Cr23C6-type Fe23B6 (space group Fm-3m) by DFT (r2SCAN) -> ΔH$_{f}$ -0.12 eV per atom
intermetallic V$_{5}$Ru$_{6}$Zn (space group Cmmm) by DFT (r2SCAN) -> ΔH$_{f}$ -0.35 eV per atom
intermetallic Rb$_{2}$Ga$_{3}$ (space group I4/mmm) by DFT (r2SCAN) -> ΔH$_{f}$ -0.21 eV per atom
AgCuZrS3 (space group Cmcm) by DFT (r2SCAN) -> ΔH$_{f}$ -0.97 eV per atom
K₂Ag₂UTe₄ (space group C2/m) by r2SCAN+rVV10 -> ΔH$_{f}$ -0.90 eV per atom
ScRhPtAu (space group Pmmm) by DFT (r2SCAN) -> ΔH$_{f}$ -0.84 eV per atom
K2FePuO6 (space group Fm-3m) by r2SCAN+U -> ΔH$_{f}$ -2.23 eV per atom
ordered LaCu$_{2}$Ge$_{1.5}$Si$_{0.5}$ (space group P$\bar{4}$m2) by DFT (r2SCAN) -> ΔH$_{f}$ -0.56 eV per atom
intermetallic ScCoIrIn (space group F$\bar{4}$3m) by DFT (r2SCAN) -> ΔH$_{f}$ -0.50 eV per atom
Pa$_{2}$O$_{4}$Se (space group R$\bar{3}$m) by DFT (r2SCAN) -> ΔH$_{f}$ -3.41 eV per atom
LiN$_{2}$HO$_{6}$ (space group C2/c) by DFT (r2SCAN) -> ΔH$_{f}$ -0.69 eV per atom
BaSr2GeO (space group P4/mmm) by r2SCAN+rVV10 -> ΔH$_{f}$ -1.56 eV per atom